DFT results

SrMgAlNbO6 (F-43m) by AM05 (remark: doubtful: the cell and its end members may not have kept one structure) => E_mix (ref. Sr2AlNbO6 and Mg2AlNbO6, both Fm-3m) 8.156 meV atom⁻¹